Calculated properties

compound; space group; system; measured; functional; theoretical maximum gap around the Fermi energy [eV]; theoretical occupied-unoccupied gap [eV]; net μ_spin per cell [μB]; largest on-site spin moment [μB]
rutile MgF₂; P4₂/mnm, no. 136; O on the F site (O_F), 12.5% O doping, -2.4% biaxial strain in the (001) plane; undoped MgF2 (P42/mnm): optical gap 11.8 eV (single crystal); HSE06@PBE; 3.984; 3.865; 1; 0.510